Simulation summary

crystal  space group  system  method  remark  result
Ag4Ga3  Cm, no. 8  -  PET-MAD-S 1.6 (machine-learned potential)  -  atomic volume 17.2 A^3/atom
WPd12In3  P4/mmm  neutral Pd vacancy (site 5 of 5), 32-atom cell, from the pure elements  HSE06  doubtful: it includes the strain energy of another functional's geometry  E_f 1.37 eV
AsLiSn(10-11) surface  R-3m, no. 166  10.8 Å thick layer  LDA  -  calculated band gap Eg 0.48 eV
Y2Ga4ScAlN8  Amm2  -  r2SCAN  -  E_form -1.07 eV/atom
Co4Pd(11-20) surface  R-3m, no. 166  7.6 Å thick layer  HSEsol  -  calculated band gap Eg 0.00 eV
Ba3CaNi  R-3m, no. 166  substitutional Al on the Ni site (AlNi), 1 out of 7  HSE06  -  N(E) within ~0.4 eV of EF 0.835 states/eV per atom
CoRhV6  Pm-3, no. 200  neutral Rh vacancy defect (Va_{Rh}), 32-atom host supercell  r2SCAN  -  mean radial shift ⟨Δr⟩ of the defect's first neighbours (negative if inward) -0.020 Å; largest displacement of a host atom 0.021 Å
wurtz-stannite CdGeLi2O4  -  substitutional Zn on the Cd site (ZnCd), 1 out of 4  HSE06  -  calculated widest gap in the density of states around EF 4.291 eV; calculated E_gap (HOMO-LUMO) 4.291 eV
CuRhTi6  Fmmm, no. 69  substitutional Ag on the Cu site (AgCu), 1 out of 4  HSEsol  -  N(E) within ~0.4 eV of EF 0.672 states/eV per atom
Mn3O6Re(010) surface  P21/c, no. 14  5.2 Å thick layer  r2SCAN  not the ground state  electron affinity χ 4.31 eV
Zr2Mo2C3  R3m  (11-20) surface, 4.7 Å film  PBEsol  -  surface energy γ 2.72 J/m2
Nb2S5Se2Sn2Te  Cm, no. 8  -  rev-vdW-DF2  -  E_form -0.65 eV/atom